- BaSi4O9 (P-6c2), Se substituting for O (3-fold site), 1 in 18: BLYP (remark: doubtful: it includes the strain energy of another functional's geometry) substitutional energy 4.9 eV
- Ti2WMoC3 (P1), Nb substituting for Mo, 1 in 4: PBEsol substitutional energy -0.5 eV
- Zr₅Te₆ (P3̄m1), yttrium substituting for zirconium (site 1 of 4), substitution level 1/15: HSE06 substitutional energy -0.5 eV
- InGa₂Al₃Sb₆ (Cm), silicon substituting for gallium (site 2 of 2), substitution level 1/6: HSE06 (remark: doubtful: it includes the strain energy of another functional's geometry) substitutional energy 1.8 eV
- BiSb3Se6 (P21/m), Br substituting for Se (site 4 of 6), 1 in 24: r2SCAN+D4 (remark: doubtful: it includes the strain energy of another functional's geometry) substitutional energy 0.0 eV
- ZrVRh₆ (P4/mmm), molybdenum substituting for vanadium, substitution level 1/4: HSE06 substitutional energy 0.5 eV
- SrTa₄O₁₁ (P6₃22), germanium substituting for oxygen (site 3 of 3), substitution level 1/22: optB86b-vdW (remark: doubtful: it includes the strain energy of another functional's geometry) substitutional energy 7.8 eV
- ZrNiSi2 (Cmcm), Al substituting for Ni, 1 in 8: PBEsol (remark: doubtful: it relaxed to a cell whose proportions differ from the given one's by over 8%) substitutional energy 3.3 eV
- GaAlAs2 (P3m1), Sn substituting for Al (site 3 of 3), 1 in 9: PBEsol substitutional energy 1.5 eV
- Mg₂CuGaSe₄ (I4̄2m), iodine substituting for selenium, substitution level 1/20: optPBE-vdW substitutional energy 1.1 eV
- L12 TaRh₃ (Pm3̄m), indium substituting for tantalum, substitution level 1/8: MACE-MPA-0 (machine-learned potential) substitutional energy 1.7 eV
- Sc₆FeZn₅ (C2/m), lutetium substituting for scandium (next to 1 Fe, 6 Sc and 7 Zn), substitution level 1/12: r2SCAN+rVV10+SOC substitutional energy 0.1 eV
- W₃Si₅C₈ (Cm), gallium substituting for silicon (site 5 of 5), substitution level 1/10: HSE06 (remark: doubtful: the cell isn't fully relaxed) substitutional energy 1.4 eV
- PbSe2 (I4/mcm), S substituting for Se, 1 in 16: PBEsol+SOC (remark: doubtful: it includes the strain energy of another functional's geometry) substitutional energy 0.0 eV
- A15 Mo3Al (Pm-3n), Sc substituting for Al, 1 in 8: LDA (remark: doubtful: it includes the strain energy of another functional's geometry) substitutional energy 1.7 eV
- MoN (P31c), arsenic substituting for molybdenum (site 1 of 2), substitution level 1/24: MS1 (remark: doubtful: it includes the strain energy of another functional's geometry) substitutional energy 4.2 eV
- Ga₃Al₄PAs₆ (Cm), germanium substituting for gallium (next to 2 As and 2 P), substitution level 1/6: r2SCAN substitutional energy 1.7 eV
- In₇GaAs₇Sb (Cm), cadmium substituting for indium (site 1 of 5), substitution level 1/14: MACE-MPA-0 (machine-learned potential) substitutional energy 0.1 eV
- La₂Cu₂O₅ (Pbam), lutetium substituting for lanthanum, substitution level 1/8: PET-OMat-S (machine-learned potential) substitutional energy 0.0 eV
- 1T-TaS₂ (P3̄m1), lead substituting for tantalum, substitution level 1/18: vdW-DF3-opt2 (remark: doubtful: it includes the strain energy of another functional's geometry) substitutional energy 3.9 eV
- WPt₆Cu (P4/mmm), cobalt substituting for platinum (next to 4 Cu and 8 Pt), substitution level 1/24: HSE06 substitutional energy -0.6 eV
- SnSiO4 (Cmmm), Ge substituting for Si, 1 in 4: PBEsol substitutional energy 2.7 eV
- K₂MgCl₂I₂ (I4/mmm), tellurium substituting for chlorine, substitution level 1/10: r2SCAN+rVV10 (remark: doubtful: it includes the strain energy of another functional's geometry) substitutional energy 3.8 eV
- Ga₂AsSb (P1), cadmium substituting for gallium (site 4 of 4), substitution level 1/16: LDA (remark: doubtful: it includes the strain energy of another functional's geometry) substitutional energy 0.9 eV